Computed values

r2SCAN+rVV10 gives the (10-10) surface of B3AsP2 (space group P3m1) a surface formation energy of 1.61 J/m2.
DFT-r2SCAN gives a (0001) slab of Al4Ni5Sb2 (space group P-3m1) (ISPIN = 1) a surface formation energy of 0.06 J/m2.
r2SCAN+rVV10 gives a (100) slab of yttrium metaborate (space group Pbcn) a surface formation energy of 0.82 J/m2.
r2SCAN+rVV10 predicts that the (01-12) surface of Sc5Te4Se4 (space group R3m) has a surface formation energy of 0.49 J/m2.
DFT-r2SCAN predicts that a (100) slab of rooseveltite (bismuth orthoarsenate) has a surface formation energy of 0.46 J/m2.
r2SCAN+rVV10 predicts that a (11-1) slab of mercury(II) metavanadate (space group P-1) (remark: perhaps lowered by a distortion) has a surface formation energy of 0.80 J/m2.
DFT-r2SCAN gives the (001) surface of Ac3GeS2 (space group Pmma) a surface formation energy of 0.56 J/m2.
DFT-r2SCAN gives the (11-23) surface of Sc2WAl3 (space group R-3m) a surface formation energy of 1.81 J/m2.
DFT-r2SCAN gives a (40-1) slab of CrGaO3 (space group C2/m) a surface formation energy of 1.19 J/m2.
DFT-r2SCAN predicts that a (10-14) slab of WHf3C4 (space group R-3m) has a surface formation energy of 2.56 J/m2.
DFT-r2SCAN gives the (113) surface of Ta3NbSi2 (space group Cmmm) a surface formation energy of 2.67 J/m2.
DFT-r2SCAN gives a (11-1) slab of Au3CuY3CaSi4 (space group C2/m) a surface formation energy of 1.20 J/m2.